Simulation summary

When InAu5Ag in #8 is calculated with optB86b-vdW (remark: doubtful: it includes the strain energy of another functional's geometry), the formation energy referenced to the C2/m phases of Ag6In and Au6In is -28.38 meV/atom.